When the (0001) Ti3Zr surface [P63/mmc, no. 194] (7.0 Å thin film) is calculated with GGA-PBE, the density of states within about 0.2 eV of the Fermi level is 1.908 states/eV per atom. We ran LDA on a (001) film of W (about 14 Å thick) and found that its density of states within about 0.2 eV of the Fermi level is 0.720 states/eV per atom. When the (11-20) NiFeMn surface [P3m1, no. 156] (3.6 Å thin film) is calculated with GGA-PBEsol (remark: doubtful), the density of states within about 0.2 eV of the Fermi level is 1.776 states/eV per atom. We ran rev-vdW-DF2 on the (010) Ti2Hf2CN surface [Cmmm, no. 65] (11.4 Å thin film) and found that its density of states within about 0.2 eV of the Fermi level is 0.806 states/eV per atom. We ran LDA on the (110) surface of InPbTe2 [P4/mmm] (9.5 Å film) (remark: doubtful) and found that its density of states within about 0.2 eV of the Fermi level is 0.340 states/eV per atom. We ran vdW-DF2 on SeS [P4/mmm, no. 123] and found that its density of states within about 0.2 eV of the Fermi level is 0.481 states/eV per atom and its mean Fermi velocity is 14.35 10⁵ m/s. When the (100) NiPdGe2 surface [Pmn21, no. 31] (7.0 Å thin film) is calculated with GGA-PBE, the density of states within about 0.2 eV of the Fermi level is 0.418 states/eV per atom. When the (11-20) surface of AgCuAl2 [R3m] (5.8 Å film) is calculated with GGA-PBEsol, the density of states within about 0.2 eV of the Fermi level is 0.369 states/eV per atom. We ran GGA-PBE on the (001) surface of PtPd2 [I4/mmm] (17.8 Å film) and found that its density of states within about 0.2 eV of the Fermi level is 2.133 states/eV per atom. When BiPb [P4/mmm, no. 123] is calculated with WC, the density of states within about 0.2 eV of the Fermi level is 0.533 states/eV per atom and the mean Fermi velocity is 10.97 10⁵ m/s. When Nb [Im-3m] is calculated with MS2, the density of states within about 0.2 eV of the Fermi level is 1.487 states/eV per atom and the mean Fermi velocity is 5.716 10⁵ m/s. When the (10-10) Ni2RuSi6 surface [P-3m1, no. 164] (13.3 Å thin film) is calculated with BLYP, the density of states within about 0.2 eV of the Fermi level is 0.321 states/eV per atom. When NiSi [Pmmn] is calculated with WC, the density of states within about 0.2 eV of the Fermi level is 0.274 states/eV per atom and the mean Fermi velocity is 5.872 10⁵ m/s. When a film, in (111) orientation, of GaNi3 (thickness of about 8 Å, with substitution of the outermost Ga by Al) is calculated with GGA-PBEsol, the density of states within about 0.2 eV of the Fermi level is 1.030 states/eV per atom, the spin polarisation near the Fermi level is -38.00 % and the largest spin moment on one atom is 0.270 μB. We ran GGA-PBEsol on the (100) WGeSi surface [Cmmm, no. 65] (9.3 Å thin film) and found that its density of states within about 0.2 eV of the Fermi level is 0.555 states/eV per atom. We ran GGA-PBEsol on the (110) Al4Ni3 surface [C2/m, no. 12] (7.2 Å thin film) and found that its density of states within about 0.2 eV of the Fermi level is 0.481 states/eV per atom. When Pt2Si [I4/mmm] is calculated with GGA-PBE, the density of states within about 0.2 eV of the Fermi level is 0.262 states/eV per atom and the mean Fermi velocity is 10.14 10⁵ m/s. We ran r²SCAN+rVV10 on the (11-20) WVCN surface [R3m, no. 160] (6.0 Å thin film) and found that its density of states within about 0.2 eV of the Fermi level is 0.445 states/eV per atom. We ran GGA-PBE on a (100) film of LiAl3 (about 10 Å thick) and found that its density of states within about 0.2 eV of the Fermi level is 0.397 states/eV per atom. We ran GGA-PBEsol on the (11-20) Si3C surface [R3m, no. 160] (4.9 Å thin film) and found that its density of states within about 0.2 eV of the Fermi level is 0.354 states/eV per atom. When the (110) surface of Mn2ZnAl [P4/mmm] (3.8 Å film) is calculated with GGA-PBEsol, the density of states within about 0.2 eV of the Fermi level is 1.061 states/eV per atom, the spin polarisation near the Fermi level is -47.33 % and the largest spin moment on one atom is 3.182 μB. When the (100) PtCoGeSi surface [Pmn21, no. 31] (5.2 Å thin film) is calculated with PW91, the density of states within about 0.2 eV of the Fermi level is 0.574 states/eV per atom. We ran GGA-PBEsol on the (100) IrTaSi2 surface [Pmn21, no. 31] (6.2 Å thin film) and found that its density of states within about 0.2 eV of the Fermi level is 0.643 states/eV per atom. When LaB6 [Pm-3m] is calculated with r²SCAN, the density of states within about 0.2 eV of the Fermi level is 0.123 states/eV per atom. We ran GGA-PBEsol on a film, in (110) orientation, of CdSe (thickness t ≈ 8 Å) and found that its density of states within about 0.2 eV of the Fermi level is 0.076 states/eV per atom. We ran BLYP on TiYSi [P4/nmm, no. 129] and found that its density of states within about 0.2 eV of the Fermi level is 1.109 states/eV per atom and its largest spin moment on one atom is 0.001 μB. When TiVCN [P4/mmm] is calculated with r²SCAN+rVV10, the density of states within about 0.2 eV of the Fermi level is 0.523 states/eV per atom and the mean Fermi velocity is 4.814 10⁵ m/s. When the (110) SrBa3 surface [Fm-3m, no. 225] (3.4 Å thin film) is calculated with PBE+D3(BJ) (remark: doubtful), the density of states within about 0.2 eV of the Fermi level is 2.143 states/eV per atom. When the (11-20) surface of L11 NiCu [R-3m] (6.3 Å film) is calculated with GGA-PBE, the density of states within about 0.2 eV of the Fermi level is 1.127 states/eV per atom, the spin polarisation near the Fermi level is -54.71 % and the largest spin moment on one atom is 0.537 μB. When the (110) MoGeSi surface [I4mm, no. 107] (11.6 Å thin film) is calculated with revPBE, the density of states within about 0.2 eV of the Fermi level is 0.544 states/eV per atom. When the (101) surface of Co2B [I4/mcm] (4.8 Å film) is calculated with GGA-PBE, the density of states within about 0.2 eV of the Fermi level is 1.244 states/eV per atom, the spin polarisation near the Fermi level is -65.54 % and the largest spin moment on one atom is 1.190 μB. We ran WC on the (0001) surface of CoIr2 [P-3m1] (19.1 Å film) and found that its density of states within about 0.2 eV of the Fermi level is 1.259 states/eV per atom, its spin polarisation near the Fermi level is -12.63 % and its largest spin moment on one atom is 1.512 μB.